Calculated properties

Y2ScNi2Bi5 (space group R-3m) | r2SCAN+rVV10 | density: 8.97 g/cm³ | energy above competing phases: 141 meV/atom | cohesive energy: 4.08 eV/atom | states at Fermi level: 0.17 per eV per atom
(221) TiBe surface (space group Pm-3m, no. 221) | DFT (r2SCAN) | surface energy: 2.78 J/m2
InGa2AlO6 (space group P2/m) | DFT (r2SCAN) | energy of formation: -2.31 eV/atom
NiHf2O5 (space group P-1) | r2SCAN+U | density: 8.76 g/cm³ | energy above competing phases: 143 meV/atom